Within PBEsol, WTeReO9 [P3m1] is found to have a formation energy of -1.50 eV/atom. Zn₂SSe [#8] was studied in vdW-DF-C09, where its formation energy equals -0.74 eV/atom. WPtSe₂Te₂ [#156] was studied in r2SCAN+D3(BJ), where its formation energy equals -0.12 eV/atom. Within PBE, Y₃Ni₁₃C₂ [#191] is found to have a formation energy of -0.29 eV/atom. Within PBE+D3(BJ), beta-diindium triselenide [#166] is found to have a formation energy of -0.50 eV/atom. Measurements on In2Se3 (phase not stated) find a formation enthalpy of -326.4 kJ/mol (298.15 K). Co3NiSi4 [R3] was studied in optB88-vdW (remark: doubtful: it includes the strain energy of another functional's geometry), where its formation energy equals -0.45 eV/atom. Hf₂ZrTiN₄ [#25] was studied in PBE, where its formation energy equals -1.73 eV/atom. Within SevenNet-l3i5+D3(BJ) (machine-learned potential), CeCuSiH [#164] is found to have a formation energy of -0.54 eV/atom.